With r2SCAN with semicore states, we obtain for an In atom (bonded to 5 O at 2.09 to 2.54 Å) in amorphous In-Ga-Zn oxide (In:Ga:Zn = 5:1:6) (defect-free, quenched sample 1) (remark: such values missed their lab check, which had only other elements; a learned potential made the glass) a C_Q(¹¹⁵In) of 309 MHz.